First-principles data

amorphous phase of InGaZnO4 (3 K/ps quench), O atom (bonded to 1 In and 2 Zn; 3.64 Å from the defect) at an O vacancy holding one H (charge +1; as H on metal; the missing O was bonded to 1 In and 2 Ga; nearest metals Ga at 1.5 Å, Ga at 2.0 Å, In at 2.5 Å, In at 3.2 Å and Ga at 3.6 Å) by HSE06 on r²SCAN geometries (remark: such values missed their lab check; a learned potential made the glass; includes a lasting rearrangement of the glass; the sign means little, as η is near 1) -> ¹⁷O quadrupole coupling constant (C_Q) 2.01 MHz
a-InGaZnO (In:Ga:Zn = 4:1:1), O atom (bonded to 4 In; 3.63 Å from the defect) at interstitial H (charge -1; as a hydroxyl; nearest metals In at 2.5 Å, Zn at 2.6 Å, In at 2.7 Å, In at 2.7 Å and In at 3.0 Å) by HSE06 on r²SCAN geometries (remark: such values missed their lab check; a learned potential made the glass; it may ionize in a larger cell; metals trap two of the electrons, and in HSE06 such forms are almost never as stable as charge +1; the sign means little, as η is near 1) -> ¹⁷O quadrupole coupling constant (C_Q) 2.41 MHz
In-Ga-O in the amorphous phase (In:Ga at. ratio 1:5), O atom (bonded to 3 Ga; to 1 In and 2 Ga without the defect; 2.67 Å from the defect) at an O vacancy holding one H (charge -1; as H on metal; the missing O was bonded to 3 Ga; nearest metals Ga at 1.8 Å, Ga at 1.9 Å, Ga at 2.2 Å, Ga at 3.3 Å and Ga at 3.9 Å) by LAK on r²SCAN geometries (remark: such values missed their lab check; a learned potential made the glass; metals trap two of the electrons, and in HSE06 such forms are almost never as stable as charge +1) -> ¹⁷O quadrupole coupling constant (C_Q) 5.06 MHz
amorphous In-Ga-Zn oxide (In:Ga:Zn = 2:1:1), O atom (bonded to 2 In and 1 Ga; 2.69 Å from the defect) at an O vacancy holding two H (charge +2; as one H on metal and a hydroxyl; the missing O was bonded to 2 In and 2 Zn; nearest metals Zn at 1.9 Å, In at 2.2 Å, In at 2.2 Å, Zn at 2.6 Å and Zn at 3.5 Å) by LAK on r²SCAN geometries (remark: such values missed their lab check; a learned potential made the glass) -> ¹⁷O quadrupole coupling constant (C_Q) 4.58 MHz